Calculated properties

crystal  system  theory  remark  result
OH-covered a-SiO$_{2}$ with 4.1 OH nm⁻²  reaction O-H* + BCl3 → O-BCl2* + HCl (first ligand exchange), surface supercell of 1.45 nm²  HSE06-D3(BJ)//r2SCAN+rVV10  r2SCAN+rVV10 missed its lab check on barriers; one patch of a glass that a learned potential made  barrier height referenced to the adsorbed state 0.38 eV; ΔE$_{TS}$ with reactants at infinite separation as reference -0.50 eV; E$_{a}$,rev (from an intermediate) 0.34 eV; overall reaction barrier, maximum energy rise from any state to a subsequent state, including product desorption 0.40 eV
clean AlN(10-10)  reaction NH3(g) → NH2* + H* (dissociative adsorption; NH2 goes to the Al atom and H to the N atom) at two top atoms that surface each other across a trough (bare Al and bare N), 1.23 nm² cell  HSE06-D3(BJ)//r2SCAN+rVV10  r2SCAN+rVV10 missed its lab check on barriers  barrier height referenced to the adsorbed state 0.16 eV; ΔE$_{TS}$ with reactants at infinite separation as reference -1.80 eV; activation energy for the back reaction 0.30 eV
Si(001)-2×1 surface with a single subsurface P atom beneath the reactive site, otherwise clean  reaction BH2* → BH* + H* (decomposition of an adsorbed fragment; the group's H moves to a surface Si atom that is three or more bonds from its site, and its B atom bonds to a surface Si atom that is two bonds from its site) at the two atoms of one dimer (Si-BH2 and Si-H), surface supercell of 2.36 nm²  r2SCAN+rVV10  this method missed its lab check on barriers; its electronic state is in doubt; the surface rearranged as it relaxed  activation barrier 1.24 eV; activation energy for the back reaction 1.10 eV
H-covered Si(001)-2×1  reaction SiHCl(g) + H* → SiH2Cl* (insertion in a surface bond) at a surface Ge atom next to Si, 2.36 nm² cell  ωB97M-V//r2SCAN+rVV10 with a CCSD(T) cluster correction  not checked against measurements; a lower path may exist  barrier height referenced to the adsorbed state 0.40 eV; ΔE$_{TS}$ with reactants at infinite separation as reference -0.35 eV; activation energy for the back reaction 2.17 eV
hydroxylated m-ZrO$_{2}$(-111) surface (4.5 bridging OH/nm²)  reaction RuCpEt(CO)2 → Ru(C5H5)(CO)2* + Et* (RuCpEt(CO)2 = dicarbonyl(cyclopentadienyl)(ethyl)ruthenium), supercell area of 1.33 nm²  r2SCAN+rVV10  this method missed its lab check on barriers; a higher saddle may lie on the way; a lower path may exist; the saddle covers only part of the step  surface reaction barrier starting from the adsorbed state 2.00 eV; ΔE‡ relative to the separated reactants 1.05 eV
clean silicon (001) 2×1 surface under an equibiaxial in-plane strain of −3.0%  reaction Sb (second layer) + Si (top layer) → Sb (top layer) + Si (second layer) (direct exchange between the top two layers; the two bonded atoms swap places directly, with no adatom or vacancy to help), surface supercell of 2.22 nm²  HSE06-D3(BJ)//r2SCAN+rVV10  not checked against measurements  activation barrier 0.75 eV; activation energy for the back reaction 1.99 eV; overall reaction barrier, maximum energy rise from any state to a subsequent state 0.75 eV
Si(001)-(2×1) with H on the surrounding sites and one Sn atom in the nearest non-bonded equivalent top-layer site  reaction SiHCl3(g) → SiHCl2* + Cl* (dissociative adsorption) at the two atoms of one dimer (bare Si and bare Si), surface supercell of 2.36 nm²  HSE06-D3(BJ)//r2SCAN+rVV10  r2SCAN+rVV10 missed its lab check on barriers  barrier height referenced to the adsorbed state 0.12 eV; ΔE$_{TS}$ with reactants at infinite separation as reference -0.42 eV; activation energy for the back reaction 2.24 eV; overall reaction barrier, maximum energy rise from any state to a subsequent state 0.12 eV
HfF$_{4}$ (100) with one HfF$_{4}$ unit added  ligand transfer F* + Al(CH3)3 → CH3* + AlF(CH3)2, which hands CH3 to the added Hf atom (originally bonded to 6 F), cell area 1.52 nm²  ωB97M-V//r2SCAN+rVV10  r2SCAN+rVV10 missed its lab check on barriers; a lower path may exist  E(TS) − E(adsorbed state) 0.53 eV; saddle-point energy relative to the separated reactants -0.87 eV; activation energy of the reverse reaction, measured from the adsorbed products 0.87 eV; overall activation energy with desorption included, taken as the largest climb from any state to a later one 1.92 eV
otherwise clean Si(001)-2×1 with in-plane strain ε∥ = −1.5%  reaction SiH2Cl* → SiHCl* + H* (decomposition of an adsorbed fragment; the group's H moves to a surface Si atom that is three or more bonds from its site, and its Si atom bonds to a surface Si atom that is two bonds from its site) at the two atoms of one dimer (Si-SiH2Cl and Si-Cl), surface supercell of 2.29 nm²  r2SCAN+rVV10  this method missed its lab check on barriers; a lower path may exist  activation barrier 1.55 eV; activation energy for the back reaction 2.44 eV
bare Mo(110)  reaction Ru(dmbd)(CO)3 → Ru(dmbd)(CO)2* + CO* (Ru(dmbd)(CO)3 = tricarbonyl(2,3-dimethylbutadiene)ruthenium), 1.12 nm² cell  r2SCAN+rVV10  this method missed its lab check on barriers; a lower path may exist  surface reaction barrier starting from the adsorbed state 0.38 eV; ΔE‡ relative to the separated reactants -5.22 eV
amorphous HfO$_{2}$ film surface with an areal OH density of 6.7/nm²  reaction Hf(NEtMe)4 → HfC12H32N4(H)* (in which the surface's O-H bond parts, with what it took from the surface in brackets; Hf(NEtMe)4 = tetrakis(ethylmethylamido)hafnium) at a full inhibitor layer of (dimethylamino)trimethylsilane (bound by SiMe3(NMe2) + H* → SiC3H9* + C2H7N; 2.5 per nm²), less one molecule per cell,, supercell area of 1.19 nm²  HSE06-D3(BJ)//r2SCAN+rVV10  not checked against measurements; crowded by its periodic images; one patch of a glass that a learned potential made  surface reaction barrier starting from the adsorbed state 0.83 eV
clean Ge(001)-2×1, with its top layer of Sb  reaction 2 Sb (top layer) → Sb2(g) + a dimer vacancy (desorption of a group V dimer) at the two atoms of one dimer (bare Sb and bare Sb), 2.56 nm² cell  rev-vdW-DF2//r2SCAN+rVV10  not checked against measurements; for the first to leave a perfect terrace; no saddle was found  activation barrier 4.23 eV
bare InP(110)  etch step *InF + F2(g) → *InF-F + F (on 1 P) (F2 splitting its F-F bond; once the site has reacted with 1 F2), 1.47 nm² cell  r2SCAN+rVV10  not checked against measurements; a barrierless path may exist; a higher saddle may lie on the way; a lower path may exist; the saddle covers only a later part of the step  activation energy referenced to the starting configuration of the path 0.11 eV; saddle-point energy relative to the separated reactants -5.90 eV
clean Si(001)-2×1, strained by −3.0% in its plane  reaction C (second layer) + Si (top layer) → C (top layer) + Si (second layer) (direct exchange between the top two layers; the two bonded atoms swap places directly, with no adatom or vacancy to help), 2.22 nm² cell  RPBE//r2SCAN+rVV10  not checked against measurements; a bare dimer is flat rather than buckled in some state  activation barrier 2.74 eV; activation energy for the back reaction 2.75 eV
β-Si$_{3}$N$_{4}$(0001) with mixed NH$_{2}$ (6.0 per nm²) and NH (6.0 per nm²) termination  reaction N-H* + SiH3(NSi2H6) → N-SiH2(NSi2H6)* + H2 (first ligand exchange), surface supercell of 1.50 nm²  HSE06-D3(BJ)//r2SCAN+rVV10  r2SCAN+rVV10 missed its lab check on barriers  barrier height referenced to the adsorbed state 1.12 eV; ΔE$_{TS}$ with reactants at infinite separation as reference 0.51 eV; reverse reaction barrier relative to the adsorbed product state 1.36 eV
amorphous Al$_{2}$O$_{3}$ film surface with an areal OH density of 7.2/nm²  reaction OH* + APTES → C9H22NO3Si* + H2O (APTES = (3-aminopropyl)triethoxysilane), supercell area of 1.11 nm²  r2SCAN+rVV10  this method missed its lab check on barriers; a lower path may exist; crowded by its periodic images; one patch of a glass that a learned potential made; the slab has a lower form  surface reaction barrier starting from the adsorbed state 1.65 eV; ΔE‡ relative to the separated reactants -0.66 eV
bare TiN(100)  reaction Mo(C6H6)2 → C12H11Mo* + H* (by C-H scission, on the surface's metal atoms) at a full inhibitor layer of bis(dimethylamino)dimethylsilane (bound by SiMe2(NMe2)2 → SiC4H12N* + C2H6N*; 1.1 per nm²), less one molecule per cell,, 1.78 nm² cell  rev-vdW-DF2//r2SCAN+rVV10  not checked against measurements; its electronic state is in doubt  surface reaction barrier starting from the adsorbed state 1.63 eV
bare Ge(100), with buckled dimers (p(2×2))  etch step (*Ge)2(*GeF)GeF → the surface without it + GeF2(g) (GeF2 leaving, with its neighbour's F; once the site has reacted with 1 F2), 1.28 nm² cell  r2SCAN+rVV10  this method missed its lab check on barriers; a lower path may exist; a structure isn't fully relaxed; for the first to leave a perfect terrace; it's only for a move to another site; its electronic state is in doubt; the saddle may be that of another motion  activation barrier 2.19 eV; reverse activation barrier relative to an intermediate 0.40 eV
bare anatase TiO$_{2}$(001)  etch step CHF3(g) → CF2 (near the surface, with no covalent bond to it) + F (on 1 Ti) + H (on 1 O) (CHF3 breaking its C-F bond), cell area 1.28 nm²  HSE06-D3(BJ)//r2SCAN+rVV10  not checked against measurements; a higher saddle may lie on the way; the saddle covers only a later part of the step  E(TS) − E(adsorbed state) 0.71 eV; saddle-point energy relative to the separated reactants 0.16 eV; overall activation energy, taken as the largest climb from any state to a later one 0.71 eV
OH-covered a-InGaZnO$_{4}$ with 6.9 OH nm⁻²  reaction O-H* + Si(OEt)4 → O-Si(OEt)3* + EtOH (first ligand exchange), surface supercell of 1.16 nm²  rev-vdW-DF2//r2SCAN+rVV10  r2SCAN+rVV10 missed its lab check on barriers; a more strongly bound state lies off this path; one patch of a glass that a learned potential made  barrier height referenced to the adsorbed state 0.70 eV
pristine Cu(111)  reaction Ti(NMe2)4 → Ti(NMe2)3* + NMe2* (Ti(NMe2)4 = tetrakis(dimethylamido)titanium), supercell area of 0.88 nm²  rev-vdW-DF2//r2SCAN+rVV10  r2SCAN+rVV10 missed its lab check on barriers; crowded by its periodic images  surface reaction barrier starting from the adsorbed state 0.70 eV; ΔE‡ relative to the separated reactants -0.28 eV
Cu2O(100) with 5.6 bridging OH per nm² (a model of copper's native oxide)  reaction O-H* + Ru(EtCp)(dmpd) → O-Ru(EtCp)* + Hdmpd (Ru(EtCp)(dmpd) = (2,4-dimethylpentadienyl)(ethylcyclopentadienyl)ruthenium), 1.43 nm² cell  optB88-vdW//r2SCAN+rVV10  r2SCAN+rVV10 missed its lab check on barriers; crowded by its periodic images; the saddle may be that of another motion  surface reaction barrier starting from the adsorbed state 1.21 eV
clean GaAs(001)-c(4×4)β  reaction PH2C(CH3)3(g) → PHC(CH3)3* + H* (dissociative adsorption) at the two atoms of one dimer (bare As and bare As), the dimer is the middle one of its block, 1.28 nm² cell  r2SCAN+rVV10  this method missed its lab check on barriers  barrier height referenced to the adsorbed state 1.94 eV; ΔE$_{TS}$ with reactants at infinite separation as reference 1.45 eV; overall reaction barrier, maximum energy rise from any state to a subsequent state 1.94 eV
otherwise H-covered Si0.75Ge0.25(001)-2×1, strained to the lattice of Si (−1.0%)  reaction Cl* + H* → HCl(g) (recombinative desorption) at the two atoms of one dimer (Ge-Cl and Ge-H), 2.36 nm² cell  RPBE//r2SCAN+rVV10  r2SCAN+rVV10 missed its lab check on barriers; one random arrangement of the alloy  activation barrier 1.59 eV; reverse reaction barrier relative to the adsorbed product state 0.06 eV; overall reaction barrier, maximum energy rise from any state to a subsequent state, including product desorption 1.59 eV
amorphous SiBCN with 8% H (modelled as Si28B24N54C8H10)  reaction B-C + HF → B-F + H-C of one molecule with one B-C bond, at the bond with the lowest transition state found  PBE0-D3(BJ) on r2SCAN+rVV10 geometries  barely checked against measurements; the glass is a bond-switching model; this glass's gap and easiest reactions may be those of defects; probably about 0.2 eV too low, to judge by coupled cluster on molecules; the molecule may have easier ways to react  reaction barrier measured from the molecule's most stable state beside the bond 0.96 eV
pristine W(110)  reaction Hf(NMe2)4 → C8H23HfN4* + H* (by C-H scission; Hf(NMe2)4 = tetrakis(dimethylamido)hafnium), supercell area of 1.13 nm²  optB88-vdW//r2SCAN+rVV10  r2SCAN+rVV10 missed its lab check on barriers  surface reaction barrier starting from the adsorbed state 0.44 eV; ΔE‡ relative to the separated reactants -2.92 eV
bare tetragonal W2N(001), of the β-Mo2N type  reaction MoO2Cl2 → MoO2Cl* + Cl*, 1.46 nm² cell  r2SCAN+rVV10  this method missed its lab check on barriers; a lower path may exist; the slab has a lower form  surface reaction barrier starting from the adsorbed state 0.45 eV; ΔE‡ relative to the separated reactants -6.50 eV